Computed values

According to TPSS, Zn substituting for Ag in BaIrAgIn2 [I4mm] (1 out of 5) has a DOS within ~0.4 eV of E_F of 0.600 states/eV per atom.